DFT results

1. orthorhombic Al$_{3}$SbTe$_{3}$ (No. 38): r²SCAN+rVV10 modulus of rigidity (G) 13 GPa, Young's modulus of elasticity 34 GPa
2. orthorhombic MoAlBiO$_{6}$ (No. 33): r²SCAN+U modulus of rigidity (G) 89 GPa, Young's modulus of elasticity 218 GPa